First-principles data

| compound | system | theory | remark | ΔE$_{elec}$ (doublet − quartet) [eV] |
|---|---|---|---|---|
| gaseous CoCp(NCMe)⁺ | quartet, rearranged, cation of: (acetonitrile)(cyclopentadienyl)cobalt | B2GP-PLYP-D3(BJ)//ωB97X-D3(BJ) | the doublet is spin-contaminated, so the true gap may differ much | 0.62 |
| gaseous Cr(CO)4(PH3)⁺ | quartet, cation of: tetracarbonyl(phosphine)chromium | ωB97M-V//ωB97X-D3(BJ) | a ground state's spin is unsure | 0.16 |